Computed values

Compound & Method & Remark & Forward barrier Ea,fwd, referenced to the adsorbed reactant [eV] \\
\hline
*CH3CHCHCH2 → *CH2CHCHCH2 + *H over Ru(10-11) & optB88-vdW//rev-vdW-DF2 & the same calculation in rev-vdW-DF2 missed its lab check & 0.38 \\